{"compound": "Na2Zn(SeO4)2·2H2O", "space_group": "P-1", "method": "r2SCAN", "magnetization M [μB/atom]": 0.00}